Calculated properties

r2SCAN+rVV10 with independent particles and HSE06's gap run on orthorhombic GaO (Pbca) finished: electronic permittivity by independent particles = 3.98, Abbe number = 19.3, spread of the onset of absorption between polarisations = 1.30 eV, absorption coefficient at 589 nm = 0.00 per μm